DFT results

HgCl (I4/mmm, #139) | r2SCAN+rVV10 | DOS effective mass m_d* of the conduction band: 1.1 m_0 | effective density of states in the conduction band at room temperature: 2.8e+19 per cm³ | energy offset of the second conduction band from the first: 3.72 eV | hole effective mass m_p*: 1.1 m_0 | hole DOS effective mass: 4.7 m_0 | valence band effective density of states N_v at room temperature: 2.5e+20 per cm³